Task: estimate the rev-vdW-DF2 result for the reaction Mo(CO)3* → Mo(CO)2* + CO* on Mo/Si-terminated tetragonal MoSi2(110) (remark: this method missed its lab check; no saddle, and the path may rise further).
Answer: peak energy of the proposed reaction pathway with respect to the adsorbed reactant 0.59 eV

Task: estimate the optB88-vdW//rev-vdW-DF2 result for SiH4* → SiH3* + H* on acac-precovered Mo(110) (2.3 acac/nm²) (1.75 nm² cell, acac: acetylacetonate) (remark: the same calculation in rev-vdW-DF2 missed its lab check on clean surfaces' barriers; an adsorbed state may be short-lived; it may split as it lands; the layer has a lower arrangement that the search missed; no saddle, as the path falls straight to the products).
Answer: peak energy of the proposed reaction pathway with respect to the adsorbed reactant 0.04 eV

Q: What does RPBE//rev-vdW-DF2 give for the reaction MoBr4* → MoBr3* + Br* on Si-terminated Mo5Si3(110) (remark: it probably has a faster way to split; no saddle was found on the path)?
A: The peak energy of the proposed reaction pathway with respect to the adsorbed reactant is 0.69 eV and the maximum energy along the proposed reaction path, relative to the gas-phase reactant is -0.75 eV.